First-principles data

r2SCAN+D3(BJ) gives chalcopyrite magnesium germanium diphosphide (uniaxial [001] strain of +2.4%) a strain-induced change in total energy of 1.764 meV atom⁻¹ and a uniaxial stress (tension positive) of 1.127 GPa.
DFT (PBEsol) predicts that ordered GaAs$_{0.5}$Sb$_{0.5}$ in Cm, No. 8 (uniaxial [100] strain of +1.5%) (remark: without LO-TO splitting) has a maximum zone-center phonon frequency (no LO-TO splitting) of 247 cm⁻¹.
DFT (r2SCAN) gives HgHfO$_3$ in R$\bar{3}$c, No. 167 a ΔH$_f$ of -2.37 eV atom⁻¹.
DFT (PBEsol) predicts that Li$_2$PdAl in F$\bar{4}$3m, No. 216 has an elastic stiffness c44 of 54.31 GPa, a Poisson's ratio ν$_H$ in the Hill approximation of 0.304, a polycrystalline longitudinal sound velocity of 5.195 km/s, a S-wave velocity of the polycrystalline material of 2.754 km/s and a Debye temperature from elastic wave velocities of 382.6 K.
DFT (r2SCAN) predicts that InGaPAs in Pmm2, No. 25 has a volume of 24.2 Å3/atom.
MACE-MPA-0 (machine-learned potential) gives MgY2SiO6 in I4/m a lowest Γ-point phonon frequency excluding acoustic modes (imaginary reported as negative) of -174.4 cm⁻¹.
DFT (LDA) predicts that CaMgSe$_2$ in R3m, No. 160 has a calculated band gap of 1.97 eV.
DFT (PBEsol) gives Mg2Co3Ga in R-3m a magnetic moment of 0.60 μB per atom.
PET-MAD-S 1.6+D3(BJ) (machine-learned potential) predicts that AuSiAs in R3m has a volume of 22.5 Å3/atom.
BEEF-vdW gives Mo$_3$S$_3$Se$_2$Te in P3m1, No. 156 a ΔH$_f$ of -0.67 eV atom⁻¹.
DFT (PBEsol) predicts that Cr$_2$MoSi in Ama2, No. 40 has a polycrystalline longitudinal sound velocity of 7.727 km/s, a S-wave velocity of the polycrystalline material of 4.380 km/s and a Debye temperature from elastic wave velocities of 628.3 K.
DFT (PBEsol) predicts that NbW$_5$Ta$_2$ in I4/mmm, No. 139 (same cell size and shape as NbW$_5$Mo$_2$) has an electrical resistivity at 300 K of 3.4 μΩ cm.
DFT (LDA) gives Al$_3$SeS in P2/m, No. 10 a volume of 18.9 Å3/atom.
rev-vdW-DF2 gives gamma-indium(II) selenide (at 4 GPa) a calculated band gap of 0.37 eV. In experiments on InSe (rhombohedral, R3m) at ambient pressure, the band gap is 1.32 eV (indirect).
LAK gives InGaAl2Sb4 in Cm, no. 8 a calculated band gap of 0.98 eV.
DFT (r2SCAN) gives Ge$_5$HfN$_8$ in R$\bar{3}$m, No. 166 a lowest Γ-point phonon frequency excluding acoustic modes (imaginary reported as negative) of 84.67 cm⁻¹, an average lattice thermal conductivity at room temperature of 11.26 W/m·K, a lattice thermal conductivity κ$_⊥$ (normal to c) at room temperature of 10.63 W/m·K and a directionally averaged lattice thermal conductivity at room temperature without isotope scattering of 11.51 W/m·K.